First-principles data

crystal & space group & method & result \\
\hline
Cd1 Mg1 O6 Zn4 & Cm, monoclinic & PBE & mean Mg–neighbor distance (4 nearest neighbors) 2.011 Å; mean Cd–neighbor distance (4 nearest neighbors) 2.199 Å \\
Mg1 O4 Zn3 & Cm, monoclinic & r2SCAN & mean Mg–neighbor distance (4 nearest neighbors) 1.963 Å \\
Hg2 Mg1 S4 Te4 Zn5 & P1, triclinic & PBEsol & mean Mg–neighbor distance (4 nearest neighbors) 2.605 Å \\
Mg3 N8 Si4 Zn1 & P1, triclinic & PBE & mean Mg–neighbor distance (4 nearest neighbors) 2.100 Å \\
Al3 In1 Mg2 O8 & Cm, monoclinic & PBE & mean Mg–neighbor distance (4 nearest neighbors) 1.961 Å \\
Mg4 S3 Te3 Zn2 & Cm, monoclinic & r2SCAN & mean Mg–neighbor distance (4 nearest neighbors) 2.631 Å; mean Zn–neighbor distance (4 nearest neighbors) 2.511 Å \\
Hg2Mg3Zn3S4Se4 & P1 & PBE & mean Mg–neighbor distance (4 nearest neighbors) 2.526 Å \\
Mg1 O3 Zn2 & Cm, monoclinic & PBEsol & mean Mg–neighbor distance (4 nearest neighbors) 1.967 Å \\